DFT results

According to ωB97M-V/SMD//B3LYP-D4, Si–Br bond rupture in liquid water by H2O attack on SiH2(SiH3)–Br (a model cluster for halogen-etched Si) (3 further explicit waters, in pure water, associative path) (remark: this method missed its lab check) has an electronic energy of the reactant complex relative to the separated reactants of -17.2 kJ/mol, an electronic energy of the intermediate relative to the separated reactants (adduct) of -41.9 kJ/mol, an electronic energy of the second transition state relative to the separated reactants (Si-Br breaks and H transfer) of -35.4 kJ/mol and an electronic energy of the product complex relative to the separated reactants of -57.0 kJ/mol.
At the ωB97M-V/SMD//B3LYP-D4 level, the second intermediate in the aqueous cleavage of the Ge-N bond of Ge(OH)3-NH2 (a cluster model of the oxidised surface of a nitride of Ge) by H2O2 (keeping its O-O bond) (3 further explicit waters, etchant at 1 mol/L, associative path; at this point: adduct) shows a Ge-N Wiberg bond order (bond to the leaving group) of 0.47, an intrinsic atomic orbital charge on the central Ge of 1.67 e and an intrinsic atomic orbital charge on the leaving N of -0.75 e.
According to HSE06 on r2SCAN geometries, a Ga atom (bonded to 4 O; 3.82 Å from the defect) at interstitial H (charge -1; as a hydroxyl; nearest metals Ga at 2.5 Å, Ga at 2.5 Å, Ga at 2.8 Å, Ga at 3.0 Å and Ga at 3.0 Å) in amorphous Ga2O3 (remark: such values missed their lab check; a learned potential made the glass; metals trap two of the electrons, and in HSE06 such forms are almost never as stable as charge +1; includes a lasting rearrangement of the glass) has a quadrupole coupling C_Q of ⁷¹Ga of 10.0 MHz.
At the B2GP-PLYP-D3(BJ)//ωB97X-D3(BJ) level, the electron-induced breakup of a free Ir(SiH3) molecule into atomic iridium, the SiH3⁺ cation and 2 outgoing electrons (remark: not checked against measurements) shows a thermochemical threshold energy at 0 K of 11.15 eV.